DFT results

Formula, Space group, Case, Method, Remark, Result
CrWMo2C2N2, P-3m1, -, DFT-PBEsol, -, computed band gap 0.00 eV
Pd6AuCu2Sn3, Pmmm, -, DFT-r2SCAN, without LO-TO splitting, highest zone-center phonon frequency 195 cm⁻¹
Zr3TiAs4, P3m1, -, DFT-PBEsol, -, computed band gap 0.00 eV
sodium iron trifluoride (NaFeF3), Cmcm, "+2% [010] uniaxial strain, lateral dimensions fixed", SevenNet-0 (machine-learned potential), doubtful: it relaxed to a cell whose proportions differ from the given one's by over 8%, "energy relative to the unstrained cell 1.078 meV/atom; uniaxial stress, positive in tension 1.356 GPa"
H2Ca2O3, P-3m1, "ε_[11-20] = +0.8%, uniaxial", DFT-HSE06, -, mean electron effective mass 0.50 electron masses
TaCoNiGa, F-43m, -, BLYP, -, computed band gap 0.00 eV
Ba4Bi2Se, I4/mmm, -, vdW-DF-cx, -, computed smallest direct gap 0.351 eV
InAl5As3Sb3, P3m1, -, MS1, -, mean electron effective mass 0.11 electron masses
body-centered cubic gold, -, -, DFT (LDA), -, density of states within about 0.2 eV of the Fermi level 0.268 states/eV per atom; mean Fermi velocity 14.48 10⁵ m/s
BePb3S4, R-3m, -, DFT-r2SCAN, -, volume 22.8 Å³ per atom
In5P4Sb, I-4m2, -, PBE0, -, computed smallest direct gap 1.300 eV
Ti2AuAg, Pmm2, -, DFT-PBEsol, -, density of states within about 0.2 eV of the Fermi level 1.047 states/eV per atom; mean Fermi velocity 2.933 10⁵ m/s; spin polarisation near the Fermi level 6.50 %; largest spin moment on one atom 0.389 μB; energy relative to the Pmma structure 87.95 meV/atom
Pt2Cu2Ga, R-3m, -, WC, -, computed band gap 0.00 eV
C4H20B4Cl2N2O6, P-1, -, rVV10, doubtful, hole mass (harmonic mean over directions) 6.998 m_e
BaCr3O4, Cmmm, -, DFT-PBEsol, not the ground state, net magnetic moment 1.34 μB per atom
Zr6WPd, I4/mmm, on the lattice of Nb6WPd, r2SCAN+D3(BJ)-ATM, -, density of states within about 0.2 eV of the Fermi level 1.117 states/eV per atom